First-principles data

Within DFT-r2SCAN, the (001) face of NbCoSi (Pnma) (Co termination above Si) is found to have an E_surf of 3.05 J/m^2.
The (001) face of Ca₅MoN₅ (Pbcm) (half a layer of Ca termination above N, Ca₂MoN₃, N and 3 Ca) was studied in DFT-r2SCAN, where its E_surf equals 0.97 J/m^2.